IrNi3Ge2 (space group Pmc2_1) was studied in DFT-LDA, where its density of states within about 0.4 eV of the Fermi level equals 0.422 states/eV per atom.
Within r2SCAN+SOC, ZrPd9Au2 (space group P4/mmm) is found to have a density of states within about 0.4 eV of the Fermi level of 0.821 states/eV per atom.
Within GGA-PBEsol, Bi substituting for Ti in Ti2AlC MAX phase (space group P63/mmc) (1 in 16) is found to have a density of states within about 0.4 eV of the Fermi level of 0.414 states/eV per atom.
Within r2SCAN+D3(BJ), a neutral Pt-on-Pd antisite in Ti2Pt3Pd3 (space group P63/mmc) (48-atom cell) is found to have a density of states within about 0.4 eV of the Fermi level of 0.358 states/eV per atom.
Within HISS, YNiAlGa (space group Cmc21) is found to have a density of states within about 0.4 eV of the Fermi level of 0.317 states/eV per atom, a shear modulus (Hill average) of 62.76 GPa, a Young's modulus (Hill average) of 155.9 GPa, a Poisson's ratio (Hill average) of 0.242, a longitudinal speed of sound in a polycrystal of 5.606 km/s and a transverse speed of sound in a polycrystal of 3.271 km/s.
Within SCAN+rVV10, a substitutional Na impurity at the As site in luzonite (Cu3AsS4) (1 out of 4) is found to have a density of states within about 0.4 eV of the Fermi level of 0.488 states/eV per atom.
Within r2SCAN meta-GGA, a neutral vacant Ti site in Zr2TiNbN4 (space group P4mm) (32-atom host supercell) is found to have a density of states within about 0.4 eV of the Fermi level of 0.365 states/eV per atom.
A neutral vacant Nb site in Ba2TiNbO6 (space group Fm-3m) (40-atom host supercell) was studied in DFT-LDA, where its density of states within about 0.4 eV of the Fermi level equals 0.232 states/eV per atom.
Y2BiTe (space group R-3m) was studied in HSE06 hybrid DFT, where its density of states within about 0.4 eV of the Fermi level equals 0.371 states/eV per atom.
Cu4Al3 (space group R-3) was studied in r2SCAN meta-GGA, where its density of states within about 0.4 eV of the Fermi level equals 0.174 states/eV per atom.
Within GGA-PBEsol, a neutral Pd-on-Sn antisite in BaPd4SnP2 (space group P4/mmm) (32-atom host supercell) is found to have a density of states within about 0.4 eV of the Fermi level of 0.595 states/eV per atom.
Within r2SCAN+SOC, a substitutional N impurity at the C site in Mo2PtC (space group P-3m1) (1 out of 9) is found to have a density of states within about 0.4 eV of the Fermi level of 0.667 states/eV per atom.